Crystal  Space group  Case  Method  Remark  Result
bare Pt(111)  -  ordered monolayer of the alcohol C10H5F17O (R-OH → RO* + ½ H2, R = 1H,1H,2H,2H-perfluorodecyl), 3 molecules per nm², 1 per cell  rev-vdW-DF2  -  number of gauche bonds in the tails 0 per cell; mean number of bonds to the surface 1 per molecule; bond length from the molecule's O to the surface's Pt 2.00 Å
HZO  Cmmm  Pd$_{\mathrm{i}}$  r2SCAN with HSE06 band edges  a lower state may be missing; less sure for a partly filled d or f shell; the host's gap may be too narrow  transition level above valence band (+3/+2) 1.75 eV; transition level below conduction band (+3/+2) 3.55 eV; transition level above valence band (0/-2) 4.50 eV; transition level below conduction band (0/-2) 0.80 eV
4H-SiC (11-20), clean  -  C atom (in C4H12NSi; bonded to 3 H and Si; one of 2 alike) of reacted SiMe3(NMe2) (split into C4H12NSi (on C and Si) and CH3 (on Si)), coverage 0.93 per nm²  PBEsol ΔSCF on r2SCAN+rVV10 geometries  not checked against measurements; other products may be lower  core-level C 1s binding-energy shift (relative to C bonded to 3 H and Si in gaseous SiMe3(NMe2)) 0.33 eV
a-Ga$_{2}$O$_{3}$  -  O atom (bonded to 3 Ga; 3.61 Å from the defect) at an O vacancy holding one H (charge -1; as H on metal; the missing O was bonded to 3 Ga; nearest metals Ga at 1.6 Å, Ga at 1.9 Å, Ga at 2.1 Å, Ga at 3.2 Å and Ga at 3.4 Å)  LAK on r2SCAN geometries  such values missed their lab check; a learned potential made the glass; metals trap two of the electrons  quadrupole coupling C_Q of ¹⁷O 4.31 MHz
tetragonal tungsten disilicide  I4/mmm  0.2 at.% excess Si  r2SCAN + dilute-defect thermodynamics  this method missed its lab check on diffusion in compounds; may not be converged with the cell's size  effective activation energy at 300 °C of diffusion by the Si vacancy, formation plus migration (along c) 4.31 eV; effective activation energy at 300 °C of diffusion by the W vacancy, formation plus migration (along c) 7.92 eV; effective activation energy at 300 °C of diffusion by the Si interstitial, formation plus migration (along c) 7.46 eV
bare w-ZnO(10-10)  -  ordered monolayer of the phosphonic acid C6H6F9O3P (R-PO(OH)2 → RPO3H* + H*, R = 1H,1H,2H,2H-perfluorohexyl, H* on a surface anion), 2.98 molecules per nm², 1 per cell  BEEF-vdW on rev-vdW-DF2 geometries  not checked against measurements  reaction energy per molecule (from the uncoated surface and the gas, negative if favourable) -3.51 eV
amorphous In-Zn oxide (In:Zn = 1:3)  -  Zn atom (bonded to 4 O at 1.94 to 2.17 Å), defect-free, quenched sample 5  r2SCAN  such values missed their lab check; a learned potential made the glass  quadrupole coupling C_Q of ⁶⁷Zn 26.6 MHz; field-gradient asymmetry η 0.25
a-InZnO (In:Zn = 2:1)  -  In atom (bonded to 6 O at 2.16 to 2.33 Å), defect-free, quenched sample 8  HSE06 on r2SCAN geometries  such values missed their lab check, which had only other elements; a learned potential made the glass  quadrupole coupling C_Q of ¹¹⁵In 202 MHz
rhombohedral Al$_{5}$Mo  R-3c  (O$_{\mathrm{i}}$ + V$_{\mathrm{Al}}$) complex, vacancy on the 12c Al site, in a hole beside the vacant site  PBEsol  not checked against measurements  formation energy relative to that of O's most stable site (extreme Al-rich limit, where a native defect costs no energy) 1.06 eV; formation energy relative to that of O's most stable site (extreme Mo-rich limit, where a native defect costs no energy) 0.54 eV; formation energy relative to that of O's most stable site (chemical potentials midway between their two extremes) 0.80 eV
hydroxylated rutile SnO2(110), with 4.7 terminal OH and 4.7 bridging OH per nm²  -  reaction O-H* + ZnEt2 → O-ZnEt* + C2H6 (first ligand exchange), 1.29 nm² cell  rev-vdW-DF2//r2SCAN+rVV10  r2SCAN+rVV10 missed its lab check on barriers; sensitive to the slab's thickness; the path was followed in a higher electronic state  transition-state energy (relative to the separated reactants) -0.10 eV; reverse barrier (from the adsorbed products) 1.40 eV
CHCHCCHCHCHCCO/Rh(100)  -  -  r2SCAN+rVV10//rev-vdW-DF2  the same calculation in rev-vdW-DF2 missed its lab check  formation energy (against CH4(g), H2O(g) and H2(g)) 7.78 eV
a-InGaZnO$_{4}$ (low density, 5.53 g/cc)  -  O atom (bonded to 3 Ga; to 4 Ga without the defect; 2.17 Å from the defect) at an O vacancy with one H 4.3 Å away (charge +1; as H on metal; the missing O was bonded to 3 Ga and 1 Zn; the metals nearest to the vacant site are Ga at 2.1 Å, Zn at 2.2 Å, Ga at 2.4 Å, Ga at 2.5 Å and Ga at 3.1 Å)  r2SCAN  such values missed their lab check; a learned potential made the glass; the structure isn't a minimum in HSE06  quadrupole coupling C_Q of ¹⁷O 6.16 MHz; field-gradient asymmetry η 0.22
wurtzite gallium nitride  -  (Al$_{\mathrm{Ga}}$ + Li$_{\mathrm{Ga}}$) complex, charge 0, spin 1, about C1 symmetry, nucleus: Al with 4 N at 1.84 to 1.92 Å, part of the defect, 3.86 Å from the atom with the most spin  HSE06  -  quadrupole coupling eQVzz/h of ²⁷Al -5.30 MHz; field-gradient asymmetry η 0.37; net spin on the atom (in its Voronoi cell) -0.001 electrons; net p spin on the atom (in its PAW sphere) -0.001 electrons
threefold-coordinated As with a dangling bond (bonded to one Al, one Ga and one In) near the interface of Al$_{2}$O$_{3}$ on As-terminated (001) In$_{0.5}$Ga$_{0.5}$As  -  1.1 Å into the In0.5Ga0.5As from interface 1, the upper As-terminated (001) face of In0.5Ga0.5As against Al2O3, total charge 0, reaction: As-H + H′2 → As-H′ + HH′  r2SCAN + transition-state theory with a kT/h prefactor  one path at one site in one model; an end point may not be fully relaxed; more than one step, with one saddle converged; the path dips below its end; not checked against measurements  log10 of the zero-point-corrected reverse rate per second (at 125 °C) 5.4; log10 of the zero-point-corrected reverse rate per second (at 400 °C) 8.7
reaction Ru(dmpd)2* → Ru(CH3C(CH2)CHC(CH2)CH2)(dmpd)* + H* on Ru(10-15) precovered with 11.8 H per nm²  -  1.69 nm² cell, dmpd: 2,4-dimethylpentadienyl  optB88-vdW//rev-vdW-DF2  the same calculation in rev-vdW-DF2 missed its lab check on clean surfaces' barriers; it binds differently on the clean surface  energy of the transition state less that on the clean surface, both relative to the gas 2.53 eV
a-InZnO (In:Zn = 1:2)  -  Zn atom (bonded to 4 O; 3.59 Å from the defect) at an O vacancy (charge +2; the missing O was bonded to 1 In and 3 Zn; nearest metals Zn at 2.5 Å, In at 2.8 Å, Zn at 2.9 Å, Zn at 3.0 Å and Zn at 3.1 Å)  r2SCAN  not checked against measurements; a learned potential made the glass; without the cell's charged background, about 0.2 eV higher per unit of positive charge; with the core hole its sign may differ  initial-state Zn 1s binding-energy shift (relative to its element's mean in the defect-free film) 0.06 eV; initial-state Zn 1s binding-energy shift (relative to the same atom without the defect) -0.03 eV